bilayer calcium ruthenate (space group Cmc2$_1$, #36), neutral O vacancy (V$_{O}$), Wyck. 8b, frac. coords. 0.12 0.45 0.85, O-rich environment / r²SCAN / energy of formation 3.94 eV
wolframite-type nickel(II) molybdate, neutral Ni vacancy (V$_{Ni}$), μ_Ni at the Ni-rich limit / r2SCAN+U / energy of formation 5.23 eV
Ba-Pd compound BaPd$_5$ (space group P6/mmm, #191), neutral Ba vacancy (V$_{Ba}$), μ_Ba at the Ba-rich limit / r²SCAN / energy of formation 4.87 eV
ZrMnP (space group Pnma), neutral Zr vacancy, Zr-rich / r²SCAN / energy of formation 3.16 eV